Relaxed structures from a DFT study of Ti(CH3)Cp2 adsorbed on Si/Ti-terminated C54-TiSi2(131) (axes a < b < c)

They can include metastable forms and reference structures, such as a clean host or a free molecule. Learned potentials proposed many of the starting structures, and made any amorphous part.

A slab (C11H13Si80Ti41), relaxed in rev-vdW-DF2 with the first 60 atoms held:
145
Lattice="15.1954 0 0 -5.8496 12.1247 0 0 0 25" pbc="T T F"
Si 11.738 0.119 6.04
Si 14.413 0.924 6
Ti 1.853 1.734 6.02
Si 4.489 2.544 6.04
Si 7.165 3.349 6
Ti 9.801 4.159 6.02
Si 12.437 4.969 6.04
Si -0.084 5.774 6
Ti 2.553 6.584 6.02
Si 5.189 7.394 6.04
Si 7.864 8.199 6
Ti 10.5 9.009 6.02
Si -2.059 9.819 6.04
Si 0.616 10.623 6
Ti 3.252 11.434 6.02
Si 3.791 0.17 6.575
Ti 6.427 0.98 6.596
Si 9.063 1.79 6.615
Si 11.738 2.595 6.575
Ti -0.821 3.405 6.596
Si 1.815 4.215 6.615
Si 4.49 5.019 6.575
Ti 7.126 5.83 6.596
Si 9.763 6.64 6.615
Si -2.758 7.444 6.575
Ti -0.122 8.255 6.596
Si 2.514 9.065 6.615
Si 5.189 9.869 6.575
Ti 7.826 10.679 6.596
Si -4.734 11.49 6.615
Si 10.264 0.332 8.302
Ti 12.9 1.142 8.322
Si 0.341 1.952 8.342
Si 3.016 2.757 8.302
Ti 5.652 3.567 8.322
Si 8.288 4.377 8.342
Si 10.963 5.181 8.302
Ti -1.596 5.992 8.322
Si 1.04 6.802 8.342
Si 3.715 7.606 8.302
Ti 6.351 8.417 8.322
Si 8.988 9.227 8.342
Si -3.533 10.031 8.302
Ti -0.897 10.842 8.322
Si 1.74 11.652 8.342
Ti 2.279 0.388 8.898
Si 4.915 1.198 8.918
Si 7.59 2.002 8.878
Ti 10.226 2.812 8.898
Si 12.862 3.623 8.918
Si 0.342 4.427 8.878
Ti 2.978 5.237 8.898
Si 5.614 6.048 8.918
Si 8.289 6.852 8.878
Ti 10.925 7.662 8.898
Si -1.634 8.473 8.918
Si 1.041 9.277 8.878
Ti 3.677 10.087 8.898
Si 6.313 10.898 8.918
Si 8.988 11.702 8.878
Si 14.044 2.162 10.627
Si 6.819 4.591 10.614
Si -0.433 6.993 10.612
Si 7.5 9.436 10.621
Si 0.259 11.854 10.636
Ti 8.725 0.553 10.673
Si 11.363 1.377 10.682
Ti 1.476 2.977 10.707
Si 4.117 3.798 10.678
Ti 9.427 5.407 10.662
Si 12.071 6.218 10.673
Ti 2.177 7.826 10.682
Si 4.813 8.652 10.688
Ti 10.122 10.257 10.655
Si -2.414 11.082 10.68
Si 3.437 1.442 11.235
Ti 6.093 2.219 11.16
Si 11.393 3.872 11.165
Si 4.156 6.289 11.167
Ti 6.779 7.065 11.195
Si -3.106 8.722 11.174
Ti -0.478 9.479 11.229
Si 4.847 11.145 11.172
Ti 7.469 11.907 11.187
Si 0.721 0.614 11.279
Si 8.678 3.042 11.258
Ti -1.162 4.623 11.258
Si 1.451 5.439 11.307
Si 9.371 7.896 11.254
Si 2.126 10.309 11.287
Si -3.821 11.257 12.812
Si 10.01 1.573 12.9
Ti 12.522 2.393 12.879
Ti 5.298 4.821 12.856
Si 7.885 5.604 12.949
Si 10.669 6.436 12.906
Ti -1.98 7.231 12.856
Ti 5.984 9.673 12.872
Ti -1.265 12.078 12.931
Si 7.159 0.747 12.969
Si 0.624 8.001 12.976
Si 3.471 8.847 12.955
Si 8.591 10.469 12.999
Si -0.032 3.168 13.079
Si 2.746 3.969 13.092
Si 14.411 0.779 13.423
Si 4.736 2.427 13.43
Ti 9.885 4.075 13.438
Ti 2.679 6.473 13.433
Ti 10.592 8.921 13.434
Ti 3.357 11.353 13.442
Si 7.243 3.212 13.469
Si 12.472 4.84 13.452
Si 5.343 7.259 13.498
Si 7.929 8.074 13.466
Si -1.962 9.655 13.507
Si 0.713 10.482 13.5
Si 6.033 12.112 13.524
Si -0.074 5.674 13.578
Ti 1.944 1.584 13.857
H 2.869 7.336 15.261
Ti 1.219 4.487 15.396
H -4.179 10.986 15.506
H -1.71 12.071 15.485
C 3.201 0.492 15.635
H -1.267 3.136 15.598
C -3.952 12.039 15.65
C 2.386 6.485 15.815
C 0.964 0.921 15.969
C 3.08 1.855 15.991
H -0.103 0.794 16.127
H 3.901 2.555 16.122
C 1.693 2.133 16.163
C -0.77 3.892 16.23
H 4.128 5.142 16.25
H 0.34 7.329 16.19
H -1.451 4.753 16.304
C 3.115 5.457 16.495
C 1.113 6.614 16.463
H 1.259 2.947 16.758
H -0.68 3.458 17.245
C 2.284 4.941 17.513
C 1.051 5.654 17.493
H 2.544 4.139 18.201
H 0.21 5.488 18.159

A slab (C11H13Si80Ti41), relaxed in rev-vdW-DF2 with the first 60 atoms held:
145
Lattice="15.1954 0 0 -5.8496 12.1247 0 0 0 25" pbc="T T F"
Si 11.738 0.119 6.04
Si 14.413 0.924 6
Ti 1.853 1.734 6.02
Si 4.489 2.544 6.04
Si 7.165 3.349 6
Ti 9.801 4.159 6.02
Si 12.437 4.969 6.04
Si -0.084 5.774 6
Ti 2.553 6.584 6.02
Si 5.189 7.394 6.04
Si 7.864 8.199 6
Ti 10.5 9.009 6.02
Si -2.059 9.819 6.04
Si 0.616 10.623 6
Ti 3.252 11.434 6.02
Si 3.791 0.17 6.575
Ti 6.427 0.98 6.596
Si 9.063 1.79 6.615
Si 11.738 2.595 6.575
Ti -0.821 3.405 6.596
Si 1.815 4.215 6.615
Si 4.49 5.019 6.575
Ti 7.126 5.83 6.596
Si 9.763 6.64 6.615
Si -2.758 7.444 6.575
Ti -0.122 8.255 6.596
Si 2.514 9.065 6.615
Si 5.189 9.869 6.575
Ti 7.826 10.679 6.596
Si -4.734 11.49 6.615
Si 10.264 0.332 8.302
Ti 12.9 1.142 8.322
Si 0.341 1.952 8.342
Si 3.016 2.757 8.302
Ti 5.652 3.567 8.322
Si 8.288 4.377 8.342
Si 10.963 5.181 8.302
Ti -1.596 5.992 8.322
Si 1.04 6.802 8.342
Si 3.715 7.606 8.302
Ti 6.351 8.417 8.322
Si 8.988 9.227 8.342
Si -3.533 10.031 8.302
Ti -0.897 10.842 8.322
Si 1.74 11.652 8.342
Ti 2.279 0.388 8.898
Si 4.915 1.198 8.918
Si 7.59 2.002 8.878
Ti 10.226 2.812 8.898
Si 12.862 3.623 8.918
Si 0.342 4.427 8.878
Ti 2.978 5.237 8.898
Si 5.614 6.048 8.918
Si 8.289 6.852 8.878
Ti 10.925 7.662 8.898
Si -1.634 8.473 8.918
Si 1.041 9.277 8.878
Ti 3.677 10.087 8.898
Si 6.313 10.898 8.918
Si 8.988 11.702 8.878
Si 14.049 2.152 10.62
Si 6.792 4.58 10.597
Si -0.441 7.006 10.618
Si 7.523 9.427 10.622
Si 0.259 11.869 10.623
Ti 8.733 0.561 10.678
Si 11.371 1.382 10.693
Ti 1.473 2.974 10.677
Si 4.105 3.795 10.671
Ti 9.41 5.425 10.732
Si 12.068 6.221 10.686
Ti 2.17 7.837 10.672
Si 4.825 8.647 10.673
Ti 10.136 10.255 10.676
Si -2.438 11.069 10.687
Si 4.134 6.294 11.137
Ti -0.44 9.489 11.135
Si 3.444 1.441 11.162
Ti 6.066 2.212 11.19
Si 11.382 3.883 11.212
Ti -1.165 4.641 11.184
Ti 6.787 7.055 11.22
Si -3.098 8.695 11.19
Si 2.137 10.326 11.249
Si 4.851 11.147 11.185
Ti 7.482 11.899 11.242
Si 0.714 0.603 11.29
Si 8.664 3.045 11.284
Si 1.423 5.464 11.26
Si 9.402 7.899 11.385
Ti 5.27 4.811 12.843
Si 10.014 1.581 12.908
Ti 12.538 2.382 12.889
Si 2.76 4.001 12.912
Ti -1.939 7.221 12.882
Si 3.418 8.882 12.924
Ti 5.983 9.66 12.861
Si -3.782 11.26 12.884
Ti -1.274 12.089 12.862
Si 7.173 0.743 12.961
Si -0.086 3.162 12.963
Si 7.846 5.558 13.04
Si 0.603 8.031 12.961
Si 8.587 10.403 13.027
Si 10.679 6.47 13.095
Ti 1.962 1.651 13.425
Si 7.168 3.177 13.449
Ti 2.64 6.512 13.42
Si 5.212 7.277 13.376
Si -1.797 9.657 13.368
Ti 3.349 11.365 13.447
Si 14.501 0.787 13.519
Si 4.618 2.408 13.515
Si 12.642 4.835 13.458
Si 0.008 5.636 13.479
Si 0.679 10.489 13.48
Si 6.025 12.092 13.538
Ti 9.872 4.11 13.556
Si 7.861 8.029 13.581
Ti 10.633 8.964 13.923
H 11.02 3.96 15.234
H 5.812 5.499 15.445
Ti 8.836 6.296 15.378
C 10.141 4.46 15.743
H -2.406 10.477 15.772
H -4.906 11.479 15.802
C -3.32 9.896 15.857
C -4.633 10.431 15.897
H -2.564 7.795 16.02
C -3.399 8.492 15.983
C 6.604 5.803 16.124
C 10.418 8.153 16.134
C 9.657 9.372 16.094
H 6.351 8.028 16.206
H 8.581 9.475 16.198
H 9.654 3.663 16.324
H 10.688 5.099 16.465
C 6.882 7.139 16.533
H 7.489 3.852 16.707
H 10.141 7.238 16.681
C 7.468 4.933 16.82
C 7.913 7.077 17.499
C 8.292 5.72 17.665
H 8.355 7.924 18.017
H 9.067 5.35 18.332

A slab (C11H13Si80Ti41), relaxed in rev-vdW-DF2 with the first 60 atoms held:
145
Lattice="15.1954 0 0 -5.8496 12.1247 0 0 0 25" pbc="T T F"
Si 11.738 0.119 6.04
Si 14.413 0.924 6
Ti 1.853 1.734 6.02
Si 4.489 2.544 6.04
Si 7.165 3.349 6
Ti 9.801 4.159 6.02
Si 12.437 4.969 6.04
Si -0.084 5.774 6
Ti 2.553 6.584 6.02
Si 5.189 7.394 6.04
Si 7.864 8.199 6
Ti 10.5 9.009 6.02
Si -2.059 9.819 6.04
Si 0.616 10.623 6
Ti 3.252 11.434 6.02
Si 3.791 0.17 6.575
Ti 6.427 0.98 6.596
Si 9.063 1.79 6.615
Si 11.738 2.595 6.575
Ti -0.821 3.405 6.596
Si 1.815 4.215 6.615
Si 4.49 5.019 6.575
Ti 7.126 5.83 6.596
Si 9.763 6.64 6.615
Si -2.758 7.444 6.575
Ti -0.122 8.255 6.596
Si 2.514 9.065 6.615
Si 5.189 9.869 6.575
Ti 7.826 10.679 6.596
Si -4.734 11.49 6.615
Si 10.264 0.332 8.302
Ti 12.9 1.142 8.322
Si 0.341 1.952 8.342
Si 3.016 2.757 8.302
Ti 5.652 3.567 8.322
Si 8.288 4.377 8.342
Si 10.963 5.181 8.302
Ti -1.596 5.992 8.322
Si 1.04 6.802 8.342
Si 3.715 7.606 8.302
Ti 6.351 8.417 8.322
Si 8.988 9.227 8.342
Si -3.533 10.031 8.302
Ti -0.897 10.842 8.322
Si 1.74 11.652 8.342
Ti 2.279 0.388 8.898
Si 4.915 1.198 8.918
Si 7.59 2.002 8.878
Ti 10.226 2.812 8.898
Si 12.862 3.623 8.918
Si 0.342 4.427 8.878
Ti 2.978 5.237 8.898
Si 5.614 6.048 8.918
Si 8.289 6.852 8.878
Ti 10.925 7.662 8.898
Si -1.634 8.473 8.918
Si 1.041 9.277 8.878
Ti 3.677 10.087 8.898
Si 6.313 10.898 8.918
Si 8.988 11.702 8.878
Si 14.055 2.162 10.629
Si 6.818 4.583 10.592
Si -0.449 7.009 10.624
Si 0.246 11.873 10.625
Ti 8.74 0.556 10.665
Si 11.354 1.359 10.689
Ti 1.474 2.985 10.674
Si 4.102 3.793 10.672
Ti 9.434 5.387 10.664
Si 12.075 6.221 10.667
Ti 2.171 7.853 10.708
Si 4.823 8.655 10.728
Si 7.491 9.438 10.66
Ti 10.128 10.259 10.664
Si -2.43 11.083 10.676
Si 3.438 1.451 11.181
Ti 6.063 2.227 11.214
Si 11.405 3.861 11.164
Ti -1.171 4.635 11.2
Si 4.131 6.287 11.169
Ti 6.777 7.057 11.235
Si 9.396 7.887 11.217
Si -3.094 8.722 11.16
Ti -0.484 9.49 11.174
Ti 7.49 11.916 11.18
Si 0.731 0.621 11.261
Si 8.668 3.029 11.272
Si 1.423 5.467 11.285
Si 2.125 10.341 11.284
Si 4.848 11.106 11.257
Ti 5.298 4.754 12.826
Si 7.141 0.712 12.925
Si 10.003 1.56 12.881
Ti 12.52 2.374 12.868
Si 2.751 3.991 12.924
Si 10.726 6.405 12.873
Ti -1.983 7.226 12.873
Si 3.346 8.918 12.942
Si 8.619 10.481 12.949
Si -3.79 11.268 12.888
Ti -1.286 12.08 12.874
Si -0.085 3.162 12.979
Si 7.86 5.525 12.959
Si 0.564 8.019 12.988
Ti 6 9.619 13.079
Si 8.119 8.021 13.33
Ti 1.94 1.642 13.45
Ti 9.914 4.066 13.425
Si 5.298 7.172 13.4
Ti 10.611 8.915 13.417
Si 14.47 0.796 13.489
Si 4.603 2.39 13.529
Si 7.251 3.195 13.507
Si 12.593 4.811 13.522
Si -0.034 5.626 13.489
Ti 2.621 6.516 13.452
Si -1.911 9.663 13.514
Si 0.588 10.437 13.458
Si 6.052 12.116 13.453
Ti 3.247 11.432 13.893
H 6.877 9.783 14.951
H 2.491 5.576 15.316
Ti 4.167 8.364 15.269
H 6.997 0.924 15.647
H 9.489 1.945 15.623
C 6.163 9.227 15.632
C 7.918 0.354 15.739
C 9.24 0.894 15.731
C 2.974 6.425 15.862
H 6.767 8.377 15.991
C 2.163 11.095 16.017
C 4.301 11.974 15.98
C 3.549 10.77 16.127
H 5.376 12.072 16.102
H 5.032 5.596 16.211
H 1.331 10.413 16.173
H 1.238 7.774 16.315
C 4.269 6.325 16.471
C 2.261 7.471 16.53
H 6.074 9.947 16.466
H 3.954 9.914 16.673
C 4.368 7.334 17.453
C 3.122 8.027 17.495
H 5.23 7.535 18.083
H 2.877 8.85 18.163

A slab (C11H13Si80Ti41), relaxed in rev-vdW-DF2 with the first 60 atoms held:
145
Lattice="15.1954 0 0 -5.8496 12.1247 0 0 0 25" pbc="T T F"
Si 11.738 0.119 6.04
Si 14.413 0.924 6
Ti 1.853 1.734 6.02
Si 4.489 2.544 6.04
Si 7.165 3.349 6
Ti 9.801 4.159 6.02
Si 12.437 4.969 6.04
Si -0.084 5.774 6
Ti 2.553 6.584 6.02
Si 5.189 7.394 6.04
Si 7.864 8.199 6
Ti 10.5 9.009 6.02
Si -2.059 9.819 6.04
Si 0.616 10.623 6
Ti 3.252 11.434 6.02
Si 3.791 0.17 6.575
Ti 6.427 0.98 6.596
Si 9.063 1.79 6.615
Si 11.738 2.595 6.575
Ti -0.821 3.405 6.596
Si 1.815 4.215 6.615
Si 4.49 5.019 6.575
Ti 7.126 5.83 6.596
Si 9.763 6.64 6.615
Si -2.758 7.444 6.575
Ti -0.122 8.255 6.596
Si 2.514 9.065 6.615
Si 5.189 9.869 6.575
Ti 7.826 10.679 6.596
Si -4.734 11.49 6.615
Si 10.264 0.332 8.302
Ti 12.9 1.142 8.322
Si 0.341 1.952 8.342
Si 3.016 2.757 8.302
Ti 5.652 3.567 8.322
Si 8.288 4.377 8.342
Si 10.963 5.181 8.302
Ti -1.596 5.992 8.322
Si 1.04 6.802 8.342
Si 3.715 7.606 8.302
Ti 6.351 8.417 8.322
Si 8.988 9.227 8.342
Si -3.533 10.031 8.302
Ti -0.897 10.842 8.322
Si 1.74 11.652 8.342
Ti 2.279 0.388 8.898
Si 4.915 1.198 8.918
Si 7.59 2.002 8.878
Ti 10.226 2.812 8.898
Si 12.862 3.623 8.918
Si 0.342 4.427 8.878
Ti 2.978 5.237 8.898
Si 5.614 6.048 8.918
Si 8.289 6.852 8.878
Ti 10.925 7.662 8.898
Si -1.634 8.473 8.918
Si 1.041 9.277 8.878
Ti 3.677 10.087 8.898
Si 6.313 10.898 8.918
Si 8.988 11.702 8.878
Si 14.048 2.153 10.641
Si 6.797 4.582 10.626
Si -0.426 7.015 10.61
Si 7.519 9.426 10.603
Si 0.248 11.863 10.625
Ti 8.716 0.562 10.666
Si 11.372 1.375 10.688
Ti 1.472 2.977 10.679
Si 4.107 3.798 10.684
Ti 9.416 5.407 10.725
Si 12.071 6.216 10.672
Ti 2.179 7.833 10.664
Si 4.827 8.633 10.668
Ti 10.125 10.256 10.677
Si -2.442 11.073 10.688
Ti -1.143 4.642 11.149
Si 3.445 1.442 11.168
Ti 6.067 2.209 11.198
Si 11.377 3.846 11.196
Si 4.146 6.293 11.156
Ti 6.799 7.041 11.246
Si -3.11 8.71 11.191
Ti -0.468 9.488 11.18
Si 4.838 11.144 11.17
Ti 7.469 11.905 11.229
Si 0.715 0.607 11.296
Si 8.662 3.046 11.296
Si 1.438 5.467 11.255
Si 9.398 7.877 11.329
Si 2.125 10.322 11.251
Si 9.952 1.565 12.829
Ti -1.931 7.252 12.842
Ti 5.981 9.651 12.831
Ti 12.506 2.382 12.943
Si 2.753 3.997 12.916
Ti 5.272 4.811 12.869
Si 3.428 8.862 12.903
Si -3.776 11.249 12.892
Ti -1.275 12.087 12.877
Si 7.183 0.768 13.014
Si -0.089 3.187 12.98
Si 10.655 6.41 13.01
Si 0.624 8.025 12.963
Si 8.564 10.472 13.031
Si 7.863 5.581 13.208
Si 12.638 4.893 13.322
Ti 1.95 1.645 13.434
Ti 2.646 6.504 13.431
Si 5.229 7.253 13.42
Ti 3.342 11.342 13.433
Si 14.513 0.806 13.514
Si 4.613 2.405 13.522
Si 7.123 3.181 13.488
Si -0.01 5.64 13.484
Si 7.958 8.127 13.46
Si -1.806 9.666 13.498
Si 0.702 10.492 13.461
Si 5.971 12.066 13.484
Ti 10.607 8.868 13.622
Ti 10.003 4.032 13.836
H -3.438 8.265 15.213
H 12.064 2.067 15.34
Ti 9.012 6.949 15.408
C 11.261 2.799 15.514
H 9.415 1.51 15.565
C 9.876 2.487 15.684
C 10.758 8.391 15.726
H 10.542 9.495 15.749
C 11.436 4.166 15.831
H 6.509 8.845 15.753
H 12.385 4.691 15.903
H 6.064 6.186 16.003
C 9.199 3.657 16.072
C 10.166 4.72 16.134
H 8.137 3.725 16.283
C 7.121 8.143 16.311
C 6.866 6.748 16.475
H 10.082 5.643 16.726
H 11.002 8.134 16.765
C 8.239 8.482 17.108
H 8.675 9.474 17.193
C 7.815 6.248 17.393
H 7.882 5.226 17.752
C 8.679 7.309 17.771
H 9.513 7.239 18.468
